{"formula": "bare W(110) surface", "case": "MoCl5 adsorbed on a full inhibitor layer of (dimethylamino)dimethyl(octyl)silane (bound by SiMe2(nOct)(NMe2) → SiC11H26N* + CH3*; 1.3 per nm²), 1.48 nm² cell", "xc": "r²SCAN+rVV10", "remark": "the inhibitors move aside, over an unknown barrier", "closest approach of the molecule's Cl to any surface W atom [angstrom]": 2.51, "closest approach of the molecule's Mo to any surface W atom [angstrom]": 2.52, "precursor Mo height above the top non-hydrogen atom of the undisturbed layer [angstrom]": -5.1, "adsorbate net charge from Bader analysis [e]": -1.98}